{"compound": "clean Ge(001)-(2×1)", "system": "reaction B (second layer) + Ge (top layer) → B (top layer) + Ge (second layer) (direct exchange between the top two layers; the two bonded atoms swap places directly, with no adatom or vacancy to help), 2.56 nm² supercell", "method": "r2SCAN+rVV10", "remark": "not checked against measurements; a bare dimer is flat rather than buckled in some state", "ΔE_rxn [eV]": 0.21, "ΔE_r to the product at the lowest-energy site found [eV]": 0.06}
{"compound": "tetragonal Be1 Ta2", "space_group": "#140", "system": "(111) single crystal, transport along [10-1], fully diffuse surface scattering (p = 0)", "method": "r2SCAN + a Boltzmann size-effect model", "remark": "not checked against measurements; its bulk resistivity comes from a calculation that missed its lab check", "resistivity of a 5 nm wide square wire at 295 K [μΩ cm]": 54.0, "resistivity of a 10 nm wide square wire at 295 K [μΩ cm]": 41.9, "resistivity of a 20 nm wide square wire at 295 K [μΩ cm]": 36.0}
{"compound": "Ge(111) covered with adsorbed H", "system": "band of the bend of GeH bonded to three Ge (2 modes per cell) at the reacting site before the step GeH3(g) + H* → GeH4(g) (at a surface Ge atom), 1.2 nm² surface cell", "method": "r2SCAN+rVV10", "intensity-weighted average harmonic wavenumber [cm^-1]": 571, "harmonic wavenumber with deuterium substituted for hydrogen [cm^-1]": 407}
{"compound": "bare Mo(110) slab", "system": "H2 adsorbed on a full inhibitor layer of benzenethiol (bound by PhSH → C6H5* + S* + ½ H2; 2.0 per nm²), lateral cell area 1.54 nm², under 10 Pa of gas", "method": "transition-state theory on rev-vdW-DF2//r2SCAN+rVV10", "remark": "r2SCAN+rVV10 missed its lab check on layers' densities and losses", "log10 of the fractional coverage of physisorbed or chemisorbed intact molecules in equilibrium with the gas at 250 °C, not counting reactions": -7.6}
{"compound": "alpha-zirconium monosilicide", "system": "crystal structure from r²SCAN, cell edges b, c, a in order of increasing length", "method": "DFT-HSE06", "specific Sharvin conductance, (111) plane [×10¹⁵ S/m²]": 0.231}
{"compound": "product complex for the gas-phase ligand-exchange reaction MoO2F2 + Si2H6 → MoH(O)2F + SiH3SiH2F", "system": "2S+1 = 1", "method": "r2SCAN-D4//ωB97X-D3(BJ)", "remark": "not checked against measurements", "H(298 K) − ΣH(free reactants, 298 K) [kJ/mol]": -5.0}
{"compound": "V_O + NH near the interface of a-SiO2 on a-InGaZnO4 (model no. 2)", "system": "at a depth of 1.2 Å in amorphous InGaZnO4 from interface 1", "method": "DFT-HSE06", "remark": "one site in one model; this method missed its lab check", "a_iso (14N, atom with the most spin, q = +1) [MHz]": 28.7}
{"compound": "orthorhombic Ge1 Rh2", "space_group": "#62", "system": "relaxed using the r2SCAN functional, b the shortest axis and c the longest", "method": "r2SCAN + Boltzmann transport with a constant relaxation time", "remark": "this method missed its lab check on Hall coefficients for a constant mean free path", "initial slope dρ_H/dB of the ordinary Hall resistivity for B ∥ a at 295 K (negative if electron-like) [×10⁻¹⁰ m³/C]": 2.38, "normal Hall coefficient at 295 K (low field along b, negative for n-type conduction) [×10⁻¹⁰ m³/C]": -1.10, "low-field ordinary R_H (295 K, H ∥ c) [×10⁻¹⁰ m³/C]": -4.38, "ordinary R_H at 295 K (low-field limit, directional average, negative if electron-like) [×10⁻¹⁰ m³/C]": -1.03}
{"compound": "tetragonal (P42/nmc) HfO2 with uncompensated vacancies on 1.56% of the O sites", "system": "clamped to the polar phase's (001) plane at -2% biaxial strain, in its own lowest orientation, Hf32O63 cell", "method": "DFT-PBEsol", "remark": "not checked against measurements", "calculated E_g (counting any defect levels) [eV]": 1.61}
{"compound": "vacuum-separated ZrO2 (011) slab containing 8 cation planes and constructed from the non-centrosymmetric orthorhombic structure (space group Pca2_1)", "system": "polar c axis, F⁻ adsorption on the positive face and F-for-O substitution on the negative face, 1 of each per 38 Å² surface cell", "method": "r2SCAN+rVV10", "remark": "not checked against measurements; rough, as the bare film leaves this phase", "reaction energy per pair of surface charges added to the bare film, consuming HF and releasing H2O (negative = favorable) [eV]": -2.103}
{"compound": "Zr substituting for Ru in amorphous Ru50Ta50", "system": "arithmetic mean over sites", "method": "RPBE on r2SCAN geometries", "remark": "not checked against measurements; a learned potential made the glass; only 2 sites gave a value; sites were chosen for an easy hop of the host's atom", "energy barrier for hopping into an adjacent Ru vacancy [eV]": 0.12}
{"compound": "Ru", "space_group": "P63/mmc", "system": "Ag on Ru's site at the basal ⟨a⟩ edge dislocation, Burgers vector 1/3⟨11-20⟩, line along ⟨1-100⟩, glide plane (0001), one defect per 9.3 Å of line", "method": "DFT-PBEsol", "remark": "the same calculation in r2SCAN missed its lab check in other metals", "dislocation binding energy E_b (E_b > 0 means attraction) [eV]": 1.53}
{"compound": "otherwise H-covered 4H-SiC(000-1) with bilayer steps", "system": "reaction SiH3* → SiH2* + H* (decomposition of an adsorbed fragment; the group's H moves to a surface Si atom that is two bonds from its site) at two neighbouring atoms of a step's edge (Si-SiH3 and bare Si), 2.62 nm² cell", "method": "r2SCAN+rVV10", "remark": "not checked against measurements", "ΔE_rxn [eV]": -0.10}
{"compound": "Pca2₁ Hf0.25Zr0.75O2 with 6.25% Ce on the cation sites", "system": "stress-free, one Zr23Hf7Ce2O64 SQS, monodomain, 1 = long axis, 3 = polarization direction with fluorite as the nonpolar reference", "method": "r2SCAN+rVV10", "remark": "not checked against measurements", "piezoelectric tensor element e33 [C/m2]": -1.71, "piezoelectric tensor element e31 [C/m2]": -1.61, "piezoelectric tensor element e32 [C/m2]": -1.81, "piezoelectric tensor element e15 [C/m2]": -0.21, "piezoelectric tensor element e24 [C/m2]": 0.70}
{"compound": "(21-31) twin boundary of AlB2-structured TiB2", "method": "DFT-PBEsol", "remark": "not checked against measurements", "γ_GB [J m⁻²]": 2.968}
{"compound": "diamond cubic Si", "space_group": "Fd-3m", "system": "Pt on Si's site next to Sn on Si's site, net spin 0 μB at charge +2 and 1 μB at charge +1", "method": "DD-r2SCAN", "remark": "from an extrapolated curve; such barriers missed their lab check, and real ones can be far lower", "ΔE_b for electron capture, q = +2 (classical, from potential energy curves along the configuration coordinate) [eV]": 1.97}
{"compound": "OH-terminated amorphous SiO2 (4.1 OH nm⁻²)", "system": "reaction SiMe3(NHSiMe3) → hmds* + H* (by N-H scission, opening one of the surface's Si-O bonds; SiMe3(NHSiMe3) = hexamethyldisilazane), surface cell area 1.45 nm²", "method": "HSE06-D3(BJ)//r2SCAN+rVV10", "remark": "r2SCAN+rVV10 missed its lab check on barriers; one patch of a glass that a learned potential made; the adsorbed and transition states count from slightly different forms of the surface; the slab has a lower form", "activation barrier from the adsorbed state [eV]": 1.29}
{"compound": "gaseous TiCl2(NEtMe)", "system": "name: dichloro(ethylmethylamido)titanium", "method": "B2GP-PLYP-D3(BJ)//ωB97X-D3(BJ)", "remark": "not checked against measurements", "vertical IE [eV]": 7.37, "adiabatic IE with rearrangement upon ionization [eV]": 7.09, "EA_vert [eV]": 0.66, "electron affinity E(optimized neutral) − E(optimized anion) [eV]": 1.11, "first VDE of the corresponding monoanion [eV]": 1.61}
{"compound": "4-formula-unit SrTiO3 perovskite supercell with 1 Ba substituted for Sr", "system": "(110)-oriented Pm film, misfit strain u_m = 0%", "method": "r2SCAN+rVV10", "remark": "not checked against measurements; for one orientation of the dopants", "calculated E_g [eV]": 2.41}
{"compound": "gas-phase silylation Ni(acac)2 + SiH4 → Ni(SiH3)(acac) + Hacac", "system": "Hacac: acetylacetone (enol), acac: acetylacetonate", "method": "ωB97X-D3(BJ) (ωB97X-V for some structures)", "remark": "a ground state's spin is unsure", "ΔS‡ for the triplet channel referenced to the isolated reactants (T = 298 K, p = 1 bar) [J/(mol K)]": -137.8, "zero-point component of ΔH‡ for the S = 1 pathway vs. separated reactants [kJ/mol]": -4.9}
{"compound": "surface-fluorinated α-Al2O3(0001), 10.2 F nm⁻²", "system": "reaction Al(NH3)* + NH3(g) → Al(NH3)2* at a top Al atom (originally bonded to 3 F and 3 O), rebuilt surface, 1.37 nm² simulation cell", "method": "r2SCAN+rVV10", "remark": "not checked against measurements; a state may be metastable; the starting site has a lower form; the surface has many rebuilt forms, and lower ones may exist", "reaction energy of ligand uptake [eV]": -1.04}
{"compound": "amorphous In-Ga-Zn oxide (In:Ga:Zn = 3:1:2)", "system": "O atom (bonded to 1 Ga and 3 Zn; 3.40 Å from the defect) at interstitial H (charge +1; as a hydroxyl; nearest metals Zn at 2.4 Å, In at 2.7 Å, In at 2.7 Å, In at 2.7 Å and Ga at 3.4 Å)", "method": "DFT-r2SCAN", "remark": "such values missed their lab check; a learned potential made the glass", "¹⁷O quadrupole coupling constant (C_Q) [MHz]": -0.83, "EFG tensor asymmetry": 0.76}
{"compound": "the gas-phase abstraction Rh(acac)3 + OH → Rh(CH3C(O)CHC(CH2)O)(acac)2 + H2O", "system": "acac: acetylacetonate", "method": "transition-state theory with Eckart tunneling on ωB97M-V//ωB97X-D3(BJ)", "remark": "not checked against measurements; overstated, as the saddle lies below the reactants", "common logarithm of the limiting high-pressure reaction probability per collision at 100 °C": -3.2, "common logarithm of the limiting high-pressure reaction probability per collision at 200 °C": -3.4, "common logarithm of the limiting high-pressure reaction probability per collision at 300 °C": -3.4, "common logarithm of the limiting high-pressure reaction probability per collision at 400 °C": -3.4}
{"compound": "gas-phase reaction ReCp(CO)2(NH3) → ReCp(CO)2 + NH3", "method": "ωB97M-V//PBE0-D3(BJ)", "remark": "not checked against measurements", "bond dissociation enthalpy at 298 K [kJ/mol]": 157.0, "reaction Gibbs free energy at 298 K and 1 bar [kJ/mol]": 113, "reaction Gibbs free energy at 500 K and 1 bar [kJ/mol]": 83, "reaction Gibbs free energy at 700 K and 1 bar [kJ/mol]": 53}
{"compound": "Al(CH3O)I2* on Al-terminated Al3Ta(110)", "method": "optB88-vdW//rev-vdW-DF2", "remark": "the same calculation in rev-vdW-DF2 missed its lab check", "binding energy to the surface (negative if bound) [eV]": -3.08, "formation energy E_f with respect to solid aluminum and gaseous CH4, H2O, HI and H2 [eV]": -4.79}
{"compound": "B4-type ZnO with 50% of its cation sites occupied by Mg, columnar dopant ordering along the c axis", "system": "fully relaxed Zn24Mg24O48 supercell", "method": "r2SCAN+rVV10", "remark": "not checked against measurements", "static dielectric tensor component ε_11 = ε_22 at constant strain (3 ∥ c)": 6.68, "c-axis static dielectric constant, strain-clamped": 7.67}
{"compound": "interstitial H near the interface of Al2O3 on As-terminated In0.5Ga0.5As(001)", "system": "0.3 Å into the amorphous Al2O3 from interface 2, the lower As-terminated (001) face of In0.5Ga0.5As against Al2O3, bonded to 1 O at charge +1, bonded to 2 Al at charge -1", "method": "DFT-r2SCAN", "remark": "one site in one model; one charge is only metastable; includes a wider rearrangement of the stack; its depth differs with its charge; the same calculation in HSE06 missed its lab check", "(+1/-1) charge transition level above the VBM of In0.5Ga0.5As [eV]": 0.29}
{"compound": "chlorine substituting for oxygen in amorphous InGaZnO4", "system": "where the host O had bonds of 1.96 Å to Zn and 2.03 and 2.08 Å to In, Fermi level at the bottom of the conduction band, with respect to 1/2 Cl2 and 1/2 O2", "method": "HISS", "remark": "a learned potential made the glass; not checked against measurements; one site in one model; the ion has left its site, so it's more like an interstitial near a neutral vacancy", "formation energy in charge state -1 [eV]": 1.36}
{"compound": "reaction SiH3I* → SiH3* + I* on Si-terminated ZrSi2(021) (axes c < a < b)", "method": "r2SCAN+rVV10//rev-vdW-DF2", "remark": "not checked against measurements", "surface reaction energy ΔE, each adsorbate in its own cell [eV]": -1.99}
{"compound": "porous OSG (SiCOH) network of composition Si27C18O45H54 with three Si atoms for every two methyl groups", "system": "one HF molecule, transition state with closest guest–host pair H···O at 2.27 Å, in one cell's bottleneck centred 2.59 Å from the nearest atom of the glass without the guest", "method": "r2SCAN+rVV10", "remark": "the glass is a bond-switching model; a lower path may be missing", "sum of the net Bader charges of the molecule's atoms [e]": -0.02, "bond length of the molecule [angstrom]": 0.936, "maximum atomic displacement of the glass [angstrom]": 0.16, "strain energy stored in the glass [eV]": 0.03}
{"compound": "orthorhombic B3 C1 Nb3", "space_group": "#63", "system": "r2SCAN-optimized geometry with lattice parameters c < a < b", "method": "r2SCAN+SOC", "ρ₀λ product along a (constant mean free path approximation) [×10⁻¹⁶ Ω m²]": 12.6, "b-axis ρ₀λ figure of merit in the constant-mean-free-path approximation [×10⁻¹⁶ Ω m²]": 39.9, "ρ₀λ product along c (constant mean free path approximation) [×10⁻¹⁶ Ω m²]": 13.7, "ρλ (constant λ, from direction-averaged σ) [×10⁻¹⁶ Ω m²]": 16.9}
{"compound": "a shorted capacitor of wurtzite Al0.67Sc0.33N (0001) between Pt(111) electrodes", "system": "8 cation planes thick, ordered alloy with zigzag chains of the rarer cation, fcc Pt strained to fit the film, abrupt single-domain model, with 2/3 N added for each outermost cation at its top interface, at the bottom electrode", "method": "spin-polarized r2SCAN+rVV10 on geometries relaxed without spin", "remark": "the same calculation in r2SCAN+rVV10 missed its lab check; an electrode reconstructed; includes any change in the interface's bonding", "ΔΦ_B for electrons (P away from electrode − P toward electrode) [eV]": -0.32}